- beta-silicon nitride, Nᵢ center, charge -2, spin 1/2, about C1 symmetry, nucleus: N with 3 Si at 1.76 to 1.83 Å, part of the defect and with the most spin: r²SCAN on HSE06 geometries (remark: this charge is never the stable one) quadrupole coupling eQVzz/h of ¹⁴N 2.87 MHz, net spin on the atom (in its Voronoi cell) 0.512 electrons